Task: estimate the MS2 result for IrCu7 (Fm-3m).
Answer: near-Fermi-level density of states (DOS, window half-width ≈ 0.2 eV) 0.478 states/eV per atom

Task: estimate the optPBE-vdW result for tetragonal Pd8Al (I4/mmm, tetragonal).
Answer: near-Fermi-level density of states (DOS, window half-width ≈ 0.2 eV) 1.137 states/eV per atom

Task: estimate the rSCAN result for Mo2RhPt (Pmmm).
Answer: near-Fermi-level density of states (DOS, window half-width ≈ 0.2 eV) 0.720 states/eV per atom and avg. Fermi velocity vF 4.407 10⁵ m/s

Task: estimate the hybrid DFT (HSE06) result for orthorhombic AuSnSb2 (Cmmm, orthorhombic).
Answer: near-Fermi-level density of states (DOS, window half-width ≈ 0.2 eV) 0.414 states/eV per atom and avg. Fermi velocity vF 9.872 10⁵ m/s